Simulation summary

1. Co2NiCu3Sn6 in R-3: SOGGA density of states within about 0.4 eV of the Fermi level 0.554 states/eV per atom, energy of mixing from NiCuSn2 and CoCuSn2 in the P-3m1 structure -0.328 meV/atom
2. ordered TlAgSe0.5Te0.5 in P-6m2: SCAN+rVV10 calculated band gap 0.00 eV
3. Ta5VCN5 in P3m1: BEEF-vdW volume 10.7 Å³/atom
4. CaRh3SnGe in P-6m2: DFT (PBEsol) (remark: doubtful) density of states within about 0.2 eV of the Fermi level 0.348 states/eV per atom